compound & space group & case & method & remark & result \\
\hline
Mg and Ti co-doped wurtzite GaN (8.33% and 8.33% of cation sites, respectively) & - & (0001) film at -2% biaxial strain, one quasi-random Ga40Mg4Ti4N48 cell, uniform polarization reversal through the layered hexagonal structure & DFT (r2SCAN) & not checked against measurements & energy barrier for polarization reversal 563.0 meV per formula unit; energy of the polarization-reversed state with respect to the starting state, for a fixed dopant arrangement 3.3 meV per formula unit; spontaneous polarization P$_{s}$ (half the switched charge along c) 138.7 μC cm⁻² \\
Si dangling bond (backed by three N) after O addition, near the interface of Si$_{3}$N$_{4}$ on the polar faces of Al$_{0.25}$Ga$_{0.75}$N & - & 1.0 Å into the amorphous Si3N4 from interface 2, the N face, (000-1), of Al0.25Ga0.75N against Si3N4 & TASK & one site in one model; one charge is only metastable; a lower structure may be missing; the passivant also bonds to other atoms; the same calculation in HSE06 missed its lab check & ε(0/-1) − E$_{VBM}$, Al$_{0.25}$Ga$_{0.75}$N 0.58 eV \\
amorphous GeSe & - & reaction Ge-Se + HCl → Ge-Cl + H-Se of one molecule with one Ge-Se bond, at one 2.4 Å bond picked as typical, with the attacked Ge bonded to 4 Se, and the leaving Se to 2 Ge at an angle of 98° to the bond, in the product & r²SCAN+rVV10 & a learned potential made the glass & atoms-in-molecules (AIM) charge on the Ge undergoing attack 1.11 e; Bader charge q(Se) of the leaving atom -0.20 e; QTAIM charge of the molecule's Cl atom -0.58 e; q$_{Bader}$(transferred H) -0.04 e \\
SiOCN glass (H atomic fraction 11%, model stoichiometry Si$_{40}$O$_{40}$N$_{18}$C$_{10}$H$_{14}$) & - & reaction Si-N + HBr → Si-Br + H-N of one molecule with one Si-N bond, at one 1.69 Å bond picked for a low transition state, with the attacked Si bonded to 2 O and 2 N, and the leaving N to 1 H and 2 Si at angles of 117° and 135° to the bond & PBE0-D3(BJ) on r²SCAN+rVV10 geometries & barely checked against measurements; the glass is a bond-switching model; probably about 0.2 eV too low, to judge by coupled cluster on molecules; the highest of 2 saddles; the attacked bond doesn't fully break & ΔE‡ (relative to the separated gas molecule and glass) -0.02 eV; ΔE‡ relative to the molecule's lowest minimum beside the bond 0.50 eV \\
In-Ga-Zn oxide (amorphous, 1:2:1 metal atomic ratio) & - & O atom (bonded to 1 Ga and 2 Zn; 3.50 Å from the defect) at an O vacancy holding one H (charge -1; as H on metal; the missing O was bonded to 1 In, 1 Ga and 1 Zn; nearest metals Ga at 1.8 Å, Zn at 2.1 Å, In at 2.6 Å, Zn at 3.0 Å and Ga at 3.2 Å) & HSE06 on r²SCAN geometries & such values missed their lab check; a learned potential made the glass; it may ionize in a larger cell; metals trap two of the electrons, and in HSE06 such forms are almost never as stable as charge +1 & ¹⁷O QCC (C_Q) 5.33 MHz \\
orthorhombic TiSi & Pnma & Cr on the Ti site (Cr$_\text{Ti}$) & DFT (r2SCAN) & not checked against measurements & dissolution energy of Cr with elemental bulk Cr and Ti as reference states 1.87 eV \\
reaction Al(CH$_{3}$)$_{2}$Cl* → Al(CH$_{3}$)Cl* + CH$_{3}$* on Al-terminated RuAl(100) whose surface already holds 6.5 CH$_{3}$ per nm² & - & 1.07 nm² cell & harmonic transition-state theory on r²SCAN+rVV10//rev-vdW-DF2 & the same calculation in rev-vdW-DF2 missed its lab check on clean surfaces' barriers; an adsorbed state may be short-lived; the saddle has no imaginary mode on a rigid slab; the layer rearranges into a higher form than its reference, and a lower one may exist; may be too fast, as any rise to the separated fragments isn't counted & log10 of the forward rate constant in s⁻¹ at 200 °C -2.7; log10 of the forward rate constant in s⁻¹ at 300 °C -0.5; log10 of the forward rate constant in s⁻¹ at 400 °C 1.1 \\
Si–N bond cleavage in the silicon nitride cluster model Si(NH$_{2}$)(OH)$_{2}$-N(SiH$_{3}$)$_{2}$ by two HF molecules in aqueous solution & - & 3 further explicit waters, etchant at 1 mol/L, its parts already together, associative path & PBE0-D3(BJ)/SMD//B3LYP-D4 & this method missed its lab check; probably overstates the barrier, as another protonated group would leave first; ωB97M-V's Si-N barriers are far below those from measured etch rates & Gibbs energy of activation at 25 °C taken as the largest increase from the reactants or any preceding minimum 36.0 kJ/mol; log10(k$_{Eyring}$/s⁻¹) per bond at 25 °C with 1 mol/L pre-associated etchant 6.5 \\
gas-phase dissociative electron attachment e⁻ + SiCl2(OSiMe3) → SiCl2⁻ + OSiMe3 & - & - & CCSD(T)//ωB97X-D3(BJ) & not checked against measurements & thermochemical threshold E$_{th}$(0 K) 2.78 eV \\
α-quartz SiO$_{2}$ & P3$_{2}$21 & Ga–H defect pair (Ga$_\text{Si}$–H$_\text{i}$), in its lowest form at each charge & DFT (r2SCAN) & not checked against measurements & lowest principal value of the force dipole tensor at defect charge q = 0 (positive when it dilates the crystal) 0.9 eV; median of the three elastic dipole tensor eigenvalues for the defect with charge 0 (positive when the crystal tends to expand) 1.5 eV; elastic dipole tensor, max. principal value (q = 0, > 0 for expansion) 4.9 eV \\
sigma-5 (310)[001] symmetric tilt grain boundary in fcc Au with S impurity & - & substituting for Au 0.2 Å from the boundary plane, one solute atom per 0.54 nm² & DFT (r2SCAN) & this method missed its lab check & energy of the segregated solute minus that of the solute on a substitutional site in bulk Au -0.64 eV \\
W_5 cluster on 1L-WS$_{2}$ & - & lowest form found, unreacted with the surface & rev-vdW-DF2 & the same calculation in r2SCAN+rVV10 missed its lab check; the intact adatom is only metastable; rests on an intact structure that is metastable against reacting with the surface & E$_{b}$ = [n E$_{adatom}$/slab − E$_{cluster}$/slab − (n − 1) E$_{slab}$]/n 3.65 eV; energy cost of splitting off one atom as an isolated adatom 4.37 eV \\